Simulation summary

Formula; Case; Functional; Remark; E_a from the adsorbed state [eV]; E_TS relative to separated reactants [eV]; E_a,overall incl. desorption (largest energy increase from any state to a later one) [eV]
H/Ge(110); "reaction SnH4(g) + H* → SnH3* + H2(g) (exchange with a surface group; the two bonds swap partners) at a surface Ge atom, 1.36 nm² cell"; rev-vdW-DF2//r2SCAN+rVV10; not checked against measurements; 1.51; 1.35; 1.51